formula	space group	case	functional	median free path (heat carriers) [nm]	median speed (heat carriers) [km/s]	median lifetime (heat carriers) [ps]
titanium vanadium oxide (Ti₂V₄O₉)	P-3c1, trigonal	300 K	r²SCAN+U	70	4.1	16
strontium uranium sulfide (Sr₃US₆)	R-3c, rhombohedral	300 K	r²SCAN+rVV10	20	2.0	8.1
ZrS₂ (zirconium(IV) sulfide)	P6₃mc, hexagonal	300 K	r²SCAN+rVV10	65	3.8	18
thallium samarium tungsten oxide (TlSmW₂O₈)	C2/c, monoclinic	300 K	r2SCAN	5.2	1.6	4.0
Dy₂OS₂	Pnma, orthorhombic	600 K	r2SCAN	20	2.2	8.2
TbPO₄ (terbium orthophosphate)	I4₁/amd, tetragonal	300 K	r2SCAN	74	3.5	21
SrBeF₄ (strontium tetrafluoroberyllate)	P2₁/c, monoclinic	300 K	r2SCAN	4.3	2.2	1.8
calcium chromium titanium oxide (Ca₃Cr₂Ti₃O₁₂)	Ia-3d, cubic	300 K	r²SCAN+U	40	3.9	9.1